Simulation summary

amorphous indium gallium zinc oxide with an atomic ratio of In:Ga:Zn = 4:2:3, hydroxyl's H at an O vacancy holding two H (charge +2) by LAK on r2SCAN geometries (remark: such values missed their lab check, which had only other elements; a learned potential made the glass) → avg. absolute ²H QCC (C_Q, 6 sites) 0.240 MHz, lowest absolute value of C_Q(²H) across 6 sites 0.120 MHz, maximum magnitude of the ²H quadrupolar coupling constant C_Q over 6 sites 0.291 MHz, 1σ spread in the magnitude of C_Q(²H) across 6 sites 0.068 MHz
an isolated pair of neutral Kr and Hf atoms, lowest electronic state found, positive if the Hf end is positive by scalar-relativistic r2SCAN → dipole moment at a separation of 1.4 Å -0.24 D, dipole moment at a separation of 1.5 Å -0.37 D, dipole moment at a separation of 1.6 Å -0.66 D, dipole moment at a separation of 1.8 Å -1.91 D, dipole moment at a separation of 2 Å -2.52 D, dipole moment at a separation of 2.2 Å -2.94 D
pair of neutral Ag and Hf atoms in vacuum, for the lowest-energy unrestricted determinant found by scalar-relativistic r2SCAN → expectation value of the total spin-squared operator S² at r = 1.5 Å 3.76, expectation value of the total spin-squared operator S² at r = 1.6 Å 3.77, expectation value of the total spin-squared operator S² at r = 1.8 Å 3.77, expectation value of the total spin-squared operator S² at r = 2 Å 3.77, expectation value of the total spin-squared operator S² at r = 2.2 Å 3.77, expectation value of the total spin-squared operator S² at r = 2.4 Å 1.52
aqueous conversion of [Hf(C2H4NO2)2(OH)2(H2O)] (pentagonal bipyramidal, singlet, ligand bound by 2 amine N and 2 carboxyl O) to [Hf(C2H4NO2)(C2H5NO2)(OH)3(H2O)] (capped octahedral, singlet, ligand bound by 1 amine N and 2 carboxyl O, protonated at amine N), balanced by liquid water; ligand, in any protonation state: glycinate by ωB97M-V/SMD//B3LYP-D4 with 12 explicit outer waters and a learned potential's vibrations (remark: not checked against measurements; unsure by about 10 kJ/mol) → ΔG°(25 °C) 22.0 kJ/mol
WF6/wurtzite ZnO(10-10) adsorption system, fluorinated surface with 11.9 fluorine atoms/nm², coverage 0.75 per nm², reacted: split into WF5 (on O and Zn) and F (on Zn), 1 W-F bond opened by rev-vdW-DF2//r2SCAN+rVV10 (remark: not checked against measurements; the surface is metastable, as it has a lower form; other products may be lower) → reactive adsorption energy relative to the gas-phase molecule (negative = exothermic) -0.38 eV
Mo(110), with half a layer of O in threefold hollows (2×1), C atom (bonded to 3 H and Ga; one of 2 alike) of intact adsorbed GaMe3, coverage 0.89 per nm² by PBEsol ΔSCF on r2SCAN+rVV10 geometries (remark: not checked against measurements; at best metastable, as a reacted form is lower) → work-function-corrected C 1s BE shift (adsorbate-free surface Φ added) relative to C coordinated to 3 H and one Ga in trimethylgallium (TMG) vapor -1.07 eV
Ga DB backed by three N atoms near the GaN(1-100)/Si3N4 interface, 0.7 Å into the GaN from interface 1, total charge 0, reaction: Ga• + H2 → Ga-H + H by DFT-HSE06 (remark: one path at one site in one model; a doubtful saddle; no saddle lies above both ends; not checked against measurements) → E_a (forward) 1.14 eV
orthorhombic hafnium oxide (HfO2) (space group Pca21), Si atom occupying a Hf lattice site, charge -1, spin 1/2, about C1 symmetry, nucleus: O with 3 Hf at 2.07 to 2.19 Å, 2.55 Å from the atom with the most spin by DFT-HSE06 (remark: the electron may be partly the host's own) → ¹⁷O A-tensor eigenvalue of smallest magnitude -22.0 MHz, ¹⁷O principal hyperfine coupling constant (middle by magnitude) -22.0 MHz, principal component of A(¹⁷O) with the largest absolute value -33.0 MHz, core contribution to the ¹⁷O Fermi contact term 2.32 MHz